* LuScSiGeO7 (space group P1): GGA-PBE (remark: doubtful: it includes the strain energy of another functional's geometry) energy relative to the composition-weighted average of LuScSi2O7 and LuScGe2O7 in their C2 forms 6.209 meV/atom